Simulation summary

| Crystal | Space group | Method | Remark | Density of states within about 0.2 eV of the Fermi level [states/eV per atom] |
|---|---|---|---|---|
| LiMg2 | P63/mmc, hexagonal | PBEsol | doubtful | 0.384 |